Computed values

With r2SCAN, we obtain for Y substituting for Ta in Ta (Im-3m) (6.25% Y) a density of states within about 0.4 eV of the Fermi level of 1.278 states/eV per atom.
Calculations on ordered Sc2PSe0.25S0.75 (Fmm2, no. 42) with HSEsol yield a density of states within about 0.4 eV of the Fermi level of 0.294 states/eV per atom.
With HSE06, we obtain for La2Ir2Ni (C2/m, no. 12) a density of states within about 0.4 eV of the Fermi level of 0.403 states/eV per atom.
Calculations on a neutral vacancy on the In sublattice in Sr3PtIn3Sn2 (P31m, no. 157) (27-atom cell) with r2SCAN+rVV10 yield a density of states within about 0.4 eV of the Fermi level of 0.450 states/eV per atom.
With r2SCAN, we obtain for PtPdAl (Pnma, no. 62) a density of states within about 0.4 eV of the Fermi level of 0.321 states/eV per atom.
Calculations on Cd replacing Al in Mo5RuAgAl (Pmm2, no. 25) (1 in 4) with PBEsol yield a density of states within about 0.4 eV of the Fermi level of 0.631 states/eV per atom.
With BEEF-vdW, we obtain for CdGaBiTe (R3m) a density of states within about 0.4 eV of the Fermi level of 0.076 states/eV per atom.
With rMS-RPBEl, we obtain for Mn replacing Ag in silver indium selenide (AgInSe2) (R-3m, no. 166) (1 in 7) a density of states within about 0.4 eV of the Fermi level of 0.215 states/eV per atom, a spin polarisation near the Fermi level of 12.69 %, a net spin moment of the cell of 4.955 μB and a largest spin moment on one atom of 4.324 μB.
With optPBE-vdW, we obtain for Ca3Mg4Ge4 (C2/m, no. 12) a density of states within about 0.4 eV of the Fermi level of 0.164 states/eV per atom.
With PBEsol, we obtain for Cd replacing Al (site 7 of 7) in Cu5Al11 (P4mm, no. 99) (9.09% Cd) a density of states within about 0.4 eV of the Fermi level of 0.342 states/eV per atom.
Calculations on a neutral Ca-on-Se antisite (next to 3 Ca and 3 La) in Ca3La5Se8 (R-3m) (32-atom cell) with PBEsol yield a density of states within about 0.4 eV of the Fermi level of 0.492 states/eV per atom.
Calculations on La substituting for Ba (12-fold site) in BaGe3 (I4/mmm) (1 in 8) with r2SCAN yield a density of states within about 0.4 eV of the Fermi level of 0.370 states/eV per atom.
With LDA, we obtain for Mo2Ga2C (P63/mmc, no. 194) a density of states within about 0.4 eV of the Fermi level of 0.436 states/eV per atom.
Calculations on Zr replacing Ti (site 1 of 3) in HfTi5N5 (C2/m, no. 12) (6.67% Zr) with r2SCAN+SOC yield a density of states within about 0.4 eV of the Fermi level of 0.454 states/eV per atom.
With rev-vdW-DF2, we obtain for cupric oxide (CuO) (P42/mmc, no. 131) a density of states within about 0.4 eV of the Fermi level of 0.577 states/eV per atom.
With HSE06, we obtain for a neutral vacancy on the Zn sublattice (site 3 of 3) in Sr2Pd4Zn5 (Fmmm, no. 69) (33-atom cell) a density of states within about 0.4 eV of the Fermi level of 0.263 states/eV per atom.